{"compound": "Cu2HgSiSe4", "space_group": "Pmn21", "system": "Fe substituting for Si, 1 in 4", "method": "LDA", "net spin magnetic moment per cell [μ_B]": 4, "max. atomic spin moment m_s [μ_B]": 3.295}
{"compound": "VAlO3(100)", "space_group": "P21/m, monoclinic", "system": "4.9-Å-thick slab", "method": "r2SCAN", "remark": "not the ground state", "electron affinity χ [eV]": 3.98}
{"compound": "CuIn5(100)", "space_group": "I4/mcm, tetragonal", "system": "3.5-Å-thick slab", "method": "r2SCAN+SOC", "remark": "doubtful", "average DOS within approximately ±0.2 eV of the Fermi level [states/eV per atom]": 0.379}
{"compound": "Pd5Zn4Al", "space_group": "P4/mmm, tetragonal", "method": "PBEsol", "lowest optical phonon frequency at Γ (imaginary shown as negative) [cm-1]": 63.03}